| crystal | system | method | remark | calculated energy gap (counting any defect levels) [eV] |
|---|---|---|---|---|
| polar orthorhombic (Pca21) Hf0.5Zr0.5O2 with Sr on 6.25% of the cation sites and compensating vacancies on 3.12% of the O sites | stress-free, one quasi-random Hf15Zr15Sr2O62 cell | HSE06 on r2SCAN+rVV10 geometries | not checked against measurements | 5.12 |